Calculated properties

P63mc phase of ZnO incorporating 1.2×10²¹ Ge atoms per cm³ in place of 2.78% of its Zn atoms, neutral dopants in a periodic supercell, lattice constants fixed at the undoped r2SCAN values, 3m site symmetry, without SOC; LAK on r2SCAN geometries (remark: the same calculation in HSE06 missed its lab check; another form is close in energy, and other methods may prefer it); theoretical dopant-induced band-gap change ΔE$_g$ between host-derived band edges -0.178 eV
MgZnO$_2$ (Pmc2₁) containing 6.6×10²⁰ cm⁻³ In dopants on Mg sites (In occupancy of 3.12% of the Mg sites), chemically ordered alloy, periodic neutral impurities, r2SCAN lattice of the undoped host, spin-orbit coupling neglected; LAK on r2SCAN geometries (remark: the same calculation in HSE06 missed its lab check); theoretical dopant-induced band-gap change ΔE$_g$ between host-derived band edges -0.156 eV
heavily Te-doped Si$_3$Ge (P-4m2) with 1.04% substitution on the Si sublattice (3.8×10²⁰ cm⁻³), ordered alloy, periodic neutral dopants, 2Si+2Ge neighbor site, undoped r2SCAN lattice parameters, site sym. mm2, w/o SOC; DFT-r2SCAN (remark: the same calculation in HSE06 missed its lab check; another form is close in energy, and other methods may prefer it); theoretical dopant-induced band-gap change ΔE$_g$ between host-derived band edges -0.016 eV
SiGe (F-43m) at a substitutional Zn doping level of 3.7×10²⁰ cm⁻³ (Ge-site dopant fraction x = 1.56%), chemically ordered alloy, periodic neutral impurities, r2SCAN lattice of the undoped host, spin-orbit coupling neglected; LAK on r2SCAN geometries (remark: the same calculation in HSE06 missed its lab check); theoretical dopant-induced band-gap change ΔE$_g$ between host-derived band edges -0.146 eV
P-doped SnO$_2$ (P42/mnm, 2.08% of Sn sites substituted, 5.7×10²⁰ cm⁻³), neutral dopants on a regular lattice, r2SCAN cell of the dopant-free crystal, SOC off; DFT-r2SCAN (remark: the same calculation in HSE06 missed its lab check); theoretical dopant-induced band-gap change ΔE$_g$ between host-derived band edges -0.171 eV
Si-doped cubic BN (F-43m) with 3.12% of the B sites substituted (2.7×10²¹ cm⁻³), neutral dopants on a regular lattice, r2SCAN cell of the dopant-free crystal, SOC off; TASK on r2SCAN geometries (remark: the same calculation in HSE06 missed its lab check); theoretical dopant-induced band-gap change ΔE$_g$ between host-derived band edges -0.223 eV
cubic SrTiO$_3$ (Pm-3m) doped with Nb on 3.7% of the Ti sites (6.2×10²⁰ cm⁻³), neutral dopants on a regular lattice, r2SCAN cell of the dopant-free crystal, SOC off; TASK on r2SCAN geometries (remark: the same calculation in HSE06 missed its lab check; forms that distort the whole host were lower); theoretical dopant-induced band-gap change ΔE$_g$ between host-derived band edges 0.060 eV
BAs (F-43m) at a substitutional Zn doping level of 5.7×10²⁰ cm⁻³ (B-site dopant fraction x = 1.56%), neutral dopants on a regular lattice, r2SCAN cell of the dopant-free crystal, SOC off; DFT-r2SCAN (remark: the same calculation in HSE06 missed its lab check); theoretical dopant-induced band-gap change ΔE$_g$ between host-derived band edges -0.132 eV